First-principles data

NiFe (space group P4/mmm); MACE-MPA-0 (machine-learned potential); V/N: 12 A^3/atom
Ge2BiSbTe5 (010) (space group Cm), 9.2 Å thick film; DFT (r2SCAN) (remark: doubtful: it includes the strain energy of another functional's geometry); E_surf: 0.2 J/m²
α-BeI2, B replacing Be (B(Be)), 25% B substitution; r2SCAN+D3(BJ); largest local spin magnetic moment μ_spin: 0.130 μB
MgLaGa (space group P31m); DFT-PBEsol; DOS within ~0.4 eV of EF: 0.536 states/eV per atom